{"formula": "freestanding HfO2 membrane with (010) faces and 6 cation layers, derived from the polar oIII polymorph (Pca2_1)", "case": "polar axis c, 2×1 cell, bare, doped with 2 Al for Hf and 1 O vacancy per 53 Å² cell, dopants in the outermost cation layer at the face with the higher vacuum level before doping", "xc": "PBEsol on r²SCAN+rVV10 geometries", "remark": "not checked against measurements", "E_sol (α-Al2O3 and m-HfO2 references) [eV per Al]": 0.208, "change in the vacuum-level step ΔE_vac due to doping (high-E_vac minus low-E_vac surface, labeled before doping) [eV]": -0.24}